Task: estimate the HSE result for titanium on the aluminum site in alpha-strontium aluminate (site 2a: 0.27 0.65 0.2).
Answer: transition level above valence band (+1/0) 4.72 eV and transition level below conduction band (+1/0) 1.23 eV

Task: estimate the r²SCAN result for a (11-2)-oriented surface of TaAlCaO₅ (space group C2/c) (terminated by O over O and CaAlO).
Answer: filled surface states above valence top 0.33 eV and tensile surface stress averaged over directions 1.0 N/m